First-principles data

amorphous La51Al34Zr15 oxide
functional: r2SCAN+rVV10
remark: a learned potential made the glass; this method failed its lab check; its conductivities tend to be low
100 K thermal conductivity by the Allen-Feldman (AF) method: 0.408 W/m·K
150 K thermal conductivity by the Allen-Feldman (AF) method: 0.559 W/m·K
200 K thermal conductivity by the Allen-Feldman (AF) method: 0.665 W/m·K
250 K thermal conductivity by the Allen-Feldman (AF) method: 0.739 W/m·K
400 K thermal conductivity by the Allen-Feldman (AF) method: 0.853 W/m·K
500 K thermal conductivity by the Allen-Feldman (AF) method: 0.887 W/m·K

a-SiBC:H (30 at.% Si, 6 at.% B, 50 at.% C and 14 at.% H, 2.181 g/cc)
functional: r2SCAN+rVV10
remark: a learned potential made the glass; this method failed its lab check; its conductivities tend to be low
600 K thermal conductivity by the Allen-Feldman (AF) method: 1.11 W/m·K

a-Si$_{23}$La$_{10.6}$B$_{1.8}$O$_{64.6}$
functional: r2SCAN+rVV10
remark: a learned potential made the glass; this method failed its lab check; its conductivities tend to be low
600 K thermal conductivity by the Allen-Feldman (AF) method: 0.748 W/m·K

amorphous Sn60Mg24Ge16 oxide
functional: r2SCAN+rVV10
remark: a learned potential made the glass; this method failed its lab check; its conductivities tend to be low
100 K thermal conductivity by the Allen-Feldman (AF) method: 0.426 W/m·K
150 K thermal conductivity by the Allen-Feldman (AF) method: 0.584 W/m·K
200 K thermal conductivity by the Allen-Feldman (AF) method: 0.693 W/m·K
250 K thermal conductivity by the Allen-Feldman (AF) method: 0.770 W/m·K
400 K thermal conductivity by the Allen-Feldman (AF) method: 0.890 W/m·K
500 K thermal conductivity by the Allen-Feldman (AF) method: 0.927 W/m·K

amorphous Al51Ta49 oxide
functional: r2SCAN+rVV10
remark: a learned potential made the glass; this method failed its lab check; its conductivities tend to be low
600 K thermal conductivity by the Allen-Feldman (AF) method: 0.924 W/m·K

amorphous As47Se53
functional: r2SCAN+rVV10
remark: a learned potential made the glass; this method failed its lab check; its conductivities tend to be low
100 K thermal conductivity by the Allen-Feldman (AF) method: 0.133 W/m·K
150 K thermal conductivity by the Allen-Feldman (AF) method: 0.142 W/m·K
200 K thermal conductivity by the Allen-Feldman (AF) method: 0.146 W/m·K
250 K thermal conductivity by the Allen-Feldman (AF) method: 0.148 W/m·K
400 K thermal conductivity by the Allen-Feldman (AF) method: 0.151 W/m·K
500 K thermal conductivity by the Allen-Feldman (AF) method: 0.152 W/m·K

a-Ta$_{16.5}$Bi$_{14.9}$Ge$_{1.7}$O$_{66.9}$
functional: r2SCAN+rVV10
remark: a learned potential made the glass; this method failed its lab check; its conductivities tend to be low
100 K thermal conductivity by the Allen-Feldman (AF) method: 0.300 W/m·K
150 K thermal conductivity by the Allen-Feldman (AF) method: 0.399 W/m·K
200 K thermal conductivity by the Allen-Feldman (AF) method: 0.473 W/m·K
250 K thermal conductivity by the Allen-Feldman (AF) method: 0.527 W/m·K
400 K thermal conductivity by the Allen-Feldman (AF) method: 0.616 W/m·K
500 K thermal conductivity by the Allen-Feldman (AF) method: 0.644 W/m·K

a-In$_{29.6}$W$_{6.5}$O$_{63.9}$
functional: r2SCAN+rVV10
remark: a learned potential made the glass; this method failed its lab check; its conductivities tend to be low
100 K thermal conductivity by the Allen-Feldman (AF) method: 0.418 W/m·K
150 K thermal conductivity by the Allen-Feldman (AF) method: 0.542 W/m·K
200 K thermal conductivity by the Allen-Feldman (AF) method: 0.627 W/m·K
250 K thermal conductivity by the Allen-Feldman (AF) method: 0.686 W/m·K
400 K thermal conductivity by the Allen-Feldman (AF) method: 0.778 W/m·K
500 K thermal conductivity by the Allen-Feldman (AF) method: 0.805 W/m·K

amorphous germanium-silicon-tellurium (26 at.% Ge, 34 at.% Si and 40 at.% Te)
functional: r2SCAN+rVV10
remark: a learned potential made the glass; this method failed its lab check; its conductivities tend to be low
100 K thermal conductivity by the Allen-Feldman (AF) method: 0.143 W/m·K
150 K thermal conductivity by the Allen-Feldman (AF) method: 0.153 W/m·K
200 K thermal conductivity by the Allen-Feldman (AF) method: 0.158 W/m·K
250 K thermal conductivity by the Allen-Feldman (AF) method: 0.160 W/m·K
400 K thermal conductivity by the Allen-Feldman (AF) method: 0.163 W/m·K
500 K thermal conductivity by the Allen-Feldman (AF) method: 0.164 W/m·K

amorphous Sb26Te74
functional: r2SCAN+rVV10
remark: a learned potential made the glass; this method failed its lab check; its conductivities tend to be low
100 K thermal conductivity by the Allen-Feldman (AF) method: 0.155 W/m·K
150 K thermal conductivity by the Allen-Feldman (AF) method: 0.161 W/m·K
200 K thermal conductivity by the Allen-Feldman (AF) method: 0.163 W/m·K
250 K thermal conductivity by the Allen-Feldman (AF) method: 0.164 W/m·K
400 K thermal conductivity by the Allen-Feldman (AF) method: 0.165 W/m·K
500 K thermal conductivity by the Allen-Feldman (AF) method: 0.166 W/m·K

a-Sn$_{24.2}$W$_{4.8}$In$_{3.2}$O$_{67.7}$
functional: r2SCAN+rVV10
remark: a learned potential made the glass; this method failed its lab check; its conductivities tend to be low
100 K thermal conductivity by the Allen-Feldman (AF) method: 0.403 W/m·K
150 K thermal conductivity by the Allen-Feldman (AF) method: 0.538 W/m·K
200 K thermal conductivity by the Allen-Feldman (AF) method: 0.633 W/m·K
250 K thermal conductivity by the Allen-Feldman (AF) method: 0.700 W/m·K
400 K thermal conductivity by the Allen-Feldman (AF) method: 0.807 W/m·K
500 K thermal conductivity by the Allen-Feldman (AF) method: 0.840 W/m·K

amorphous antimony-tellurium (47 at.% Sb and 53 at.% Te)
functional: r2SCAN+rVV10
remark: a learned potential made the glass; this method failed its lab check; its conductivities tend to be low
600 K thermal conductivity by the Allen-Feldman (AF) method: 0.159 W/m·K

an amorphous solid of 55.0% N, 45.0% Si by atoms, at 2.8 g/cm³
functional: r2SCAN+rVV10
remark: a learned potential made the glass; this method failed its lab check; its conductivities tend to be low
600 K thermal conductivity by the Allen-Feldman (AF) method: 1.75 W/m·K

amorphous Hf60Y34Si6 oxide
functional: r2SCAN+rVV10
remark: a learned potential made the glass; this method failed its lab check; its conductivities tend to be low
600 K thermal conductivity by the Allen-Feldman (AF) method: 0.964 W/m·K

a-Ga$_2$O$_3$
functional: r2SCAN+rVV10
remark: a learned potential made the glass; this method failed its lab check; its conductivities tend to be low
600 K thermal conductivity by the Allen-Feldman (AF) method: 1.06 W/m·K

a-Mg$_{22.2}$Si$_{22.2}$O$_{33.3}$N$_{22.2}$
functional: r2SCAN+rVV10
remark: a learned potential made the glass; this method failed its lab check; its conductivities tend to be low
100 K thermal conductivity by the Allen-Feldman (AF) method: 0.533 W/m·K
150 K thermal conductivity by the Allen-Feldman (AF) method: 0.805 W/m·K
200 K thermal conductivity by the Allen-Feldman (AF) method: 0.996 W/m·K
250 K thermal conductivity by the Allen-Feldman (AF) method: 1.13 W/m·K
400 K thermal conductivity by the Allen-Feldman (AF) method: 1.35 W/m·K
500 K thermal conductivity by the Allen-Feldman (AF) method: 1.43 W/m·K